aqueous-phase reaction in which the HO₂⁻ anion oxidizes the Si-H bond of a SiH(SiH₃)F-H cluster used to model silicon, explicit solvation by 3 extra waters, 1 molar etchant, oxidation in more than one elementary step
functional: r²SCAN-D4/SMD//B3LYP-D4
remark: this method missed its lab check; the change with temperature is unreliable
log10 k (Eyring, per bond, k in s⁻¹, 80 °C, 1 M etchant): 8.9

a-GaZnO (Ga:Zn = 5:1), O atom (bonded to 3 Ga; 3.18 Å from the defect) at an O vacancy (charge +2; the missing O was bonded to 3 Ga; nearest metals Ga at 1.9 Å, Ga at 2.2 Å, Ga at 2.3 Å, Ga at 3.0 Å and Ga at 3.5 Å)
functional: DFT (r2SCAN)
remark: such values missed their lab check; a learned potential made the glass
¹⁷O quadrupolar coupling constant C_Q: 6.27 MHz
EFG tensor asymmetry: 0.43

monoclinic ordered Sc₀.₁₂₅Al₀.₈₇₅N (No. 8), silver-on-aluminum substitution (Ag_Al), ordered alloy, Wyckoff position 2a, coordinated by 4 N at an average distance of 1.91 Å
functional: r²SCAN with HSE06 band edges
lowest stable charge state: -2 e

(-111)-oriented monoclinic HfO₂ with a hydroxylated surface holding 2.3 terminal OH, 2.3 bridged OH and 2.3 H₂O per square nanometre, O atom (bonded to O and 2 Hf of the surface) of adsorbed atomic O, adsorbed at an areal density of 0.76/nm²
functional: r²SCAN ΔSCF on r²SCAN+rVV10 geometries
remark: not checked against measurements
initial-state component of the O 1s binding energy shift with respect to O coordinated by 2 H atoms in gaseous H₂O: 1.21 eV

reaction Hf(HN(CH3)2)(N(CH3)2)3(NH2)* → Hf(N(CH3)2)3(NH2)* + HN(CH3)2* on Hf/N-terminated HfN(100)
functional: harmonic transition-state theory on optB88-vdW//rev-vdW-DF2
remark: the same calculation in rev-vdW-DF2 missed its lab check on barriers
log10 of the rate constant of the forward reaction in s⁻¹ at 200 °C: 5.5
log10 of the rate constant of the forward reaction in s⁻¹ at 300 °C: 6.8
log10 of the rate constant of the forward reaction in s⁻¹ at 400 °C: 7.8
log10 kb (s⁻¹ per site, unit coverages) at 300 °C: -0.8

gas-phase protolysis Mo((CH3)3CN)2Cl2 + HCOOH → Mo((CH3)3CN)2(HCOO)Cl + HCl
functional: transition-state theory with Eckart tunneling on r²SCAN-D4//ωB97X-D3(BJ)
remark: the same calculation in ωB97M-V missed its lab check on rates; a lower saddle may exist
log₁₀ of the rate coefficient in cm³ molecule⁻¹ s⁻¹ at 100 °C in the high-pressure limit: -17.7
log₁₀ of the rate coefficient in cm³ molecule⁻¹ s⁻¹ at 200 °C in the high-pressure limit: -17.2
log₁₀ of the rate coefficient in cm³ molecule⁻¹ s⁻¹ at 300 °C in the high-pressure limit: -16.8
log₁₀ of the rate coefficient in cm³ molecule⁻¹ s⁻¹ at 400 °C in the high-pressure limit: -16.5

corundum (alumina), scandium-on-aluminum substitution (Sc_Al), spin-polarized, total moment 0 μB at charge state 0 and 1 μB at charge state -1
functional: hybrid DFT (HSE06)
remark: such barriers missed their lab check, and real ones can be far lower
classical e⁻ capture barrier (CCD curve crossing, q_initial = 0): 0.10 eV

hexagonal lanthanum oxide, hafnium–hafnium complex (Hf_La–Hf_La), charge -1, spin 1/2, about C1 symmetry, nucleus: Hf with 5 O at 2.05 to 2.16 Å, part of the defect, 7.63 Å from the atom with the most spin
functional: hybrid DFT (HSE06)
remark: this charge is never the stable one; the cell is far too small for this state; the isotropic part lacks core polarization
A_iso(¹⁷⁷Hf): 4.32 MHz
dipolar ¹⁷⁷Hf hyperfine coupling constant T (A∥ = a_iso + 2T): 0.05 MHz

2H-MoS₂ (space group P63/mmc) with Os replacing 4.17% of the Mo atoms (7.7×10²⁰ cm⁻³), bulk, neutral dopants in a periodic supercell, pristine r2SCAN+rVV10 lattice constants, C2v site symmetry, SOC neglected
functional: TASK on r²SCAN+rVV10 geometries
remark: not checked against measurements
energy of the conduction valley at K relative to the valley between Γ and K (undoped host): -0.072 eV
change on doping in the energy of the conduction valley at K relative to the valley between Γ and K: -0.073 eV

hydroxylated anatase TiO₂(001) surface with a terminal OH density of 4.7 nm⁻², reaction OH* + NH3 → NH2* + H2O (surface group's replacement), 1.28 nm² supercell
functional: transition-state theory on rev-vdW-DF2//r²SCAN+rVV10
remark: not checked against measurements; a barrierless path may exist; the barrier may be largely the molecule's release from another site; the products lie above the transition state
log10 of the reaction rate per free site in s⁻¹ from the gas at 1 Torr and 100 °C: -4.9
log10 of the reaction rate per free site in s⁻¹ from the gas at 1 Torr and 200 °C: -3.4
log10 of the reaction rate per free site in s⁻¹ from the gas at 1 Torr and 300 °C: -2.4
log10 of the reaction rate per free site in s⁻¹ from the gas at 1 Torr and 400 °C: -1.6
base-10 logarithm of the rate constant (s⁻¹) at 100 °C, with the adsorbed state as the initial state: -2.6
base-10 logarithm of the rate constant (s⁻¹) at 200 °C, with the adsorbed state as the initial state: 0.6

cubic Rh (rhodium) (No. 225), pair of nitrogen interstitials, supercell, N_sites = 108
functional: DFT (r2SCAN)
distance between the two nitrogen atoms in the most energetically favorable arrangement found: 4.66 Å

reaction Ir(acac)3* → Ir(acac)2* + acac* on Ir(111) precovered with 3.7 CO per nm², 1.61 nm² cell, acac: acetylacetonate
functional: optB88-vdW//rev-vdW-DF2
remark: the same calculation in rev-vdW-DF2 missed its lab check on clean surfaces' barriers; the clean surface was searched harder than the layer; DFT didn't follow the whole path; the clean surface's value is doubtful
transition-state energy relative to that on the clean surface, both referenced to the gas phase: 0.56 eV

reaction Cu(P(CH3)3)(acac)* + H* → Cu(P(CH3)3)* + Hacac* on Al/Cu-terminated θ-CuAl2(101), Hacac: acetylacetone (enol), acac: acetylacetonate
functional: harmonic transition-state theory on rev-vdW-DF2
remark: this method missed its lab check on barriers; only an estimate, as no saddle converged
log10 of the forward rate constant in site⁻¹ s⁻¹ at 200 °C and unit coverages: 5.1
log10 of the forward rate constant in site⁻¹ s⁻¹ at 300 °C and unit coverages: 6.5
log10 of the forward rate constant in site⁻¹ s⁻¹ at 400 °C and unit coverages: 7.4
log10 kb (s⁻¹ per site, unit coverages) at 300 °C: 6.8

zinc-blende AlAs (F-43m), Re on Al's site, with the pure elements as reservoirs
functional: rev-vdW-DF2 with HSE06 band edges
remark: not checked against measurements
formation energy (EF = Eg/2): 4.05 eV
stable charge state q at midgap EF: 0.00 e

otherwise hydrogen-saturated 2×1 silicon (001) surface, band of the umbrella of GeH3 bonded to Si (one mode per cell) at the reacting site after the step Ge2H6(g) → GeH3* + GeH3* (at the two atoms of one dimer (bare Si and bare Sn)), 2.4 nm² surface cell
functional: r²SCAN+rVV10
remark: not checked against measurements; the product may have lower forms
infrared band strength per cell for out-of-plane polarisation: 120 km/mol

bare Au(111), reaction CoCp(CO)2 → Co(C5H5)(CO)* + CO* (dissociative adsorption), 1.16 nm² cell
functional: rev-vdW-DF2//r²SCAN+rVV10
remark: r2SCAN+rVV10 missed its lab check on barriers
Ea (relative to the adsorbed state): 0.78 eV
ETS − E(separated reactants): 0.00 eV
activation energy of the reverse reaction: 0.20 eV
overall reaction barrier, maximum energy rise from any state to a subsequent state: 0.78 eV